Zr2Ta2CN3 in Imm2 by HSE06 => calculated band gap 0.0 eV
Zr6AuBi2 in P-62m, No. 189 by SevenNet-0 (machine-learned potential) => elastic constant C44 18.46 GPa, Poisson's ratio (Hill average) 0.434, longitudinal speed of sound in a polycrystal 3.505 km/s, transverse speed of sound in a polycrystal 1.196 km/s, elastic Debye temperature 141.5 K